1. an O vacancy with added 2 H near the interface of SiO2 on the polar faces of Al0.25Ga0.75N, 1.0 Å into the amorphous SiO2 from interface 1, the metal face, (0001), of Al0.25Ga0.75N against SiO2: r2SCAN (remark: one site in one model; includes a wider rearrangement of the stack; not checked against measurements) binding energy (positive if bound) relative to 2 separate atoms of interstitial H 3.8 Å into the amorphous SiO2 (Fermi level at mid-gap of Al0.25Ga0.75N) -0.68 eV